{"formula": "LuO3Y", "sg": "#156", "xc": "GGA-PBE", "directional harmonic mean hole mass ⟨1/m_h*⟩⁻¹ [m_e]": 0.861}
{"formula": "Nb2O8Pb3", "sg": "#5", "xc": "GGA-PBE", "directional harmonic mean hole mass ⟨1/m_h*⟩⁻¹ [m_e]": 1.200}
{"formula": "LuO3Sc", "sg": "#164", "xc": "mBJ", "directional harmonic mean hole mass ⟨1/m_h*⟩⁻¹ [m_e]": 1.270}
{"formula": "Cl6Cs2InNa", "sg": "#123", "case": "at a pressure of 8 GPa", "xc": "DFT-LDA", "remark": "doubtful", "directional harmonic mean hole mass ⟨1/m_h*⟩⁻¹ [m_e]": 1.403}
{"formula": "Hf3S4Se2", "case": "sheet, -0.75% biaxial strain in its plane", "xc": "GGA-PBE", "directional harmonic mean hole mass ⟨1/m_h*⟩⁻¹ [m_e]": 0.217, "strain energy [meV atom⁻¹]": 1.710, "average in-plane stress (tensile positive) [N/m]": -0.705}
{"formula": "O2Si", "sg": "#119", "case": "(100) in-plane biaxial strain of +0.75%", "xc": "GGA-PBEsol", "remark": "doubtful", "directional harmonic mean hole mass ⟨1/m_h*⟩⁻¹ [m_e]": 2.774}
{"formula": "ordered Cd0.25Zn0.75S", "sg": "#215", "xc": "rev-vdW-DF2", "directional harmonic mean hole mass ⟨1/m_h*⟩⁻¹ [m_e]": 0.337, "Voigt–Reuss–Hill shear modulus [GPa]": 21.92, "isotropic Young's modulus in the Voigt–Reuss–Hill (VRH) scheme [GPa]": 59.29, "elastic tensor component C11 [GPa]": 87.21, "elastic tensor component C12 [GPa]": 56.93}
{"formula": "Cd3Mg4S4Se3", "sg": "#160", "case": "(11-20) in-plane biaxial strain of -2.4%", "xc": "DFT-LDA", "directional harmonic mean hole mass ⟨1/m_h*⟩⁻¹ [m_e]": 0.442}
{"formula": "ferroelectric LiNbO3", "sg": "#161", "xc": "GGA-PBE", "remark": "doubtful", "directional harmonic mean hole mass ⟨1/m_h*⟩⁻¹ [m_e]": 1.909}
{"formula": "BaHfO9Si3", "sg": "#188", "xc": "r2SCAN meta-GGA", "remark": "doubtful", "directional harmonic mean hole mass ⟨1/m_h*⟩⁻¹ [m_e]": 2.925}
{"formula": "α-Si3N4", "sg": "P31c", "case": "+1% biaxial strain in the (11-20) plane, other dimensions held", "xc": "GFN1-xTB (tight binding)", "remark": "doubtful", "directional harmonic mean hole mass ⟨1/m_h*⟩⁻¹ [m_e]": 3.508}
{"formula": "ordered Sc0.625In0.375N", "sg": "#25", "case": "uniaxial [010] strain of +2.4%", "xc": "GGA-PBE", "remark": "doubtful", "directional harmonic mean hole mass ⟨1/m_h*⟩⁻¹ [m_e]": 0.597}
{"formula": "BiHf2NaO6", "sg": "#146", "case": "at a pressure of 4 GPa", "xc": "GGA-PBE", "remark": "doubtful", "directional harmonic mean hole mass ⟨1/m_h*⟩⁻¹ [m_e]": 2.196}
{"formula": "F5P", "sg": "#194", "case": "shear strain of +4.5% between the [1-100] and [0001] directions", "xc": "r²SCAN+D3(BJ)", "remark": "doubtful", "directional harmonic mean hole mass ⟨1/m_h*⟩⁻¹ [m_e]": 8.182}
{"formula": "ordered Hf0.5Zr0.5O2", "sg": "#7", "case": "at a pressure of 1.5 GPa", "xc": "GGA-PBE", "remark": "doubtful", "directional harmonic mean hole mass ⟨1/m_h*⟩⁻¹ [m_e]": 2.517}
{"formula": "ordered Zr0.25Ti0.75O2", "sg": "#65", "case": "(010) in-plane biaxial strain of -2.4%", "xc": "GFN1-xTB (tight binding)", "directional harmonic mean hole mass ⟨1/m_h*⟩⁻¹ [m_e]": 0.918, "strain energy [meV atom⁻¹]": 15.17, "mean biaxial stress (tension positive) [GPa]": -11.05}